short-circuited Rh/o-Hf0.5Zr0.5O2/Rh heterostructure (polar Pca2_1 phase, all layers (111)-oriented), 6 cation planes thick, ordered alloy, fcc Rh strained to fit the film, abrupt single-domain model, polarization counted from cubic fluorite, with 1/2 N added for each outermost cation at its top interface, polarized away from the top interface
functional: LDA on r2SCAN+rVV10 geometries
remark: not checked against measurements
shift of the top interface's electron barrier from the stoichiometric interface's: 0.55 eV

shorted FeCAP made of (111)-oriented Pca21 ZrO2 and Ru(0001) electrodes, 6 cation planes thick, hcp Ru strained to fit the film, abrupt single-domain model, polarization counted from cubic fluorite, with 1/2 N added for each outermost cation at its top interface, polarized away from the top interface
functional: LDA on r2SCAN+rVV10 geometries
remark: not checked against measurements
shift of the top interface's electron barrier from the stoichiometric interface's: 0.26 eV